Computed values

DFT-PBEsol run on ScTiO3 (Pmn21) finished: formation enthalpy = -3.24 eV atom⁻¹
MACE-MPA-0 (machine-learned potential) run on AlSn (P-6m2) finished: formation enthalpy = 0.15 eV atom⁻¹
SOGGA run on Sn4SiGe3 (Pmm2) finished: formation enthalpy = 0.09 eV atom⁻¹
mBEEF run on Y8Te3Se (Amm2) (remark: doubtful: it includes the strain energy of another functional's geometry) finished: formation enthalpy = -0.90 eV atom⁻¹
DFT-r2SCAN run on HgGeS (P3m1) (remark: doubtful: it includes the strain energy of another functional's geometry) finished: formation enthalpy = -0.13 eV atom⁻¹
MACE-MPA-0 (machine-learned potential) run on Mo4Ag3 (Fmmm) finished: formation enthalpy = 0.43 eV atom⁻¹
DFT (LDA) run on NbRh7 (Fm-3m) (remark: doubtful: it includes the strain energy of another functional's geometry) finished: formation enthalpy = -0.24 eV atom⁻¹
SevenNet-l3i5 (machine-learned potential) run on Ag3HfCl7 (Cm) (remark: doubtful: it relaxed to a cell whose proportions differ from the given one's by over 8%) finished: formation enthalpy = -1.10 eV atom⁻¹
MACE-MPA-0 (machine-learned potential) run on NiPtSi4 (P21212) finished: formation enthalpy = -0.34 eV atom⁻¹
DFT-r2SCAN run on CrPb4S2Te3 (I4mm) (remark: doubtful: it includes the strain energy of another functional's geometry) finished: formation enthalpy = -0.45 eV atom⁻¹
DFT-PBEsol run on Ba2Al7Sn (P-4m2) finished: formation enthalpy = -0.26 eV atom⁻¹
DFT-PBEsol run on Ti2CrCoPt2Al2 (F222) finished: formation enthalpy = -0.66 eV atom⁻¹